* Ba1 O2 Sn1 (space group P4mm): r²SCAN computed minimum vertical band gap 1.668 eV